| Compound | Space group | Case | Method | Ionization energy [eV] |
|---|---|---|---|---|
| (100)-oriented MgBaAsH surface | P4/nmm, tetragonal | t_film = 11.0 Å | BEEF-vdW | 4.01 |
| (11-20)-oriented AgKF6 surface | R-3m, rhombohedral | t_film = 3.8 Å | DFT (PBEsol) | 9.36 |
| Be2HgZnSe4 | Cm | (010) surface, 9.7 Å film | r2SCAN meta-GGA | 5.84 |
| (001)-oriented phosphorus pentabromide surface | Pbcm, orthorhombic | t_film = 8.4 Å | HISS+SOC | 6.80 |
| Sn2HfS6 | C2/m, monoclinic | sheet, 1L | rev-vdW-DF2 | 6.77 |
| (100)-oriented CuAsSe2 surface | Pna21, orthorhombic | t_film = 7.6 Å | EV93 | 4.63 |
| cobalt(II) fluorosulfate | P-3, trigonal | sheet, 1L | r2SCAN+rVV10 | 6.43 |
| (110)-oriented chalcopyrite lithium aluminum telluride surface | - | t_film = 15.7 Å | HSE06 hybrid DFT | 6.25 |
| (001)-oriented ZnCa2O3 surface | Immm, orthorhombic | t_film = 14.5 Å | r2SCAN meta-GGA | 2.93 |
| Cd2Zn3Se2Te3 | Cm | (010) surface, 8.6 Å film | DFT (PBEsol) | 5.41 |
| (010)-oriented PbK2SSe surface | P21/m, monoclinic | t_film = 10.8 Å | DFT-LDA | 4.26 |
| CsNaPtAs2 | Cmcm | (100) surface, 6.8 Å film | AM05 | 1.11 |
| TiSn4S5Se5 | Cm | sheet, 1 layer | HSE03 | 6.36 |
| (001)-oriented silicon surface | C2/m, monoclinic | 12.5 Å film with H-terminated surfaces | HSE06 hybrid DFT | 4.80 |
| (010)-oriented Cd4S3Se surface | C2/m, monoclinic | t_film = 7.7 Å | DFT-LDA | 5.31 |
| (11-20)-oriented Pb2NaRbAs2 surface | P3m1, trigonal | t_film = 6.4 Å | AM05 | 3.15 |